First-principles data

r2SCAN and r2SCAN+rVV10 run on InAlSeS2 (Cmc21) finished: largest ωLO among the polar modes = 517 cm⁻¹
r2SCAN+U and HSE06 run on MnPdTeO6 (P-31c) finished: largest ωLO among the polar modes = 687 cm⁻¹
r2SCAN run on α-BaZrP2O8 finished: largest ωLO among the polar modes = 1191 cm⁻¹
r2SCAN run on rock-salt LiBr (Fm-3m) finished: largest ωLO among the polar modes = 335 cm⁻¹ [experimental value: zone-centre LO phonon 325 cm⁻¹ (NaCl type, infrared reflectivity oscillator fit)]
r2SCAN run on BaSeO3 (P2_1/m, no. 11) finished: largest ωLO among the polar modes = 814 cm⁻¹
r2SCAN+U+rVV10 and HSE06 run on VO(SeO3)·H2O (P-1, no. 2) finished: largest ωLO among the polar modes = 3692 cm⁻¹
r2SCAN and HSE06 run on BaMnPF (P4/nmm) finished: largest ωLO among the polar modes = 365 cm⁻¹
r2SCAN run on AlCdLa3S7 (P6_3, no. 173) finished: largest ωLO among the polar modes = 480 cm⁻¹
r2SCAN run on AgBSe2 (I-42d, no. 122) finished: largest ωLO among the polar modes = 596 cm⁻¹
r2SCAN run on CdSO4·H2O (P2_1/c, no. 14) finished: largest ωLO among the polar modes = 3343 cm⁻¹
r2SCAN+U and HSE06 run on Mo3Ca2O8 (P6_3mc, no. 186) finished: largest ωLO among the polar modes = 671 cm⁻¹
r2SCAN and r2SCAN+rVV10 run on Sn2SeS3 (Pm, no. 6) finished: largest ωLO among the polar modes = 343 cm⁻¹
r2SCAN+U and HSE06 run on Mo2LaSrO8 (I-4, no. 82) finished: largest ωLO among the polar modes = 885 cm⁻¹
r2SCAN+U and HSE06 run on NiCu2O4 (I4_1/a, no. 88) finished: largest ωLO among the polar modes = 708 cm⁻¹
r2SCAN run on Ca3SeO6 (R-3, no. 148) finished: largest ωLO among the polar modes = 697 cm⁻¹
r2SCAN run on Ca3IrC3N3 (P6_3/m, no. 176) finished: largest ωLO among the polar modes = 1808 cm⁻¹
r2SCAN run on alpha-Hf2O9P2 (C2/m, no. 12) finished: largest ωLO among the polar modes = 1264 cm⁻¹
r2SCAN and HSE06 run on RuScSbO6 (P4_2nm, no. 102) finished: largest ωLO among the polar modes = 792 cm⁻¹
r2SCAN and r2SCAN+rVV10 run on MgH2P2O6·4H2O (P-1) finished: largest ωLO among the polar modes = 3680 cm⁻¹
r2SCAN and r2SCAN+rVV10 run on C4H8N2O6U (C2/c) finished: largest ωLO among the polar modes = 3422 cm⁻¹
r2SCAN and r2SCAN+rVV10 run on SnBa2Sb2 (Cmc2_1, no. 36) finished: largest ωLO among the polar modes = 169 cm⁻¹
r2SCAN+U and HSE06 run on TiLiP2O7 (P2_1, no. 4) finished: largest ωLO among the polar modes = 1249 cm⁻¹
r2SCAN and r2SCAN+rVV10 run on RbCdAuS2 (Pcca) finished: largest ωLO among the polar modes = 349 cm⁻¹
PBEsol+U run on ReCa3O6 (P2_1/c, no. 14) finished: largest ωLO among the polar modes = 727 cm⁻¹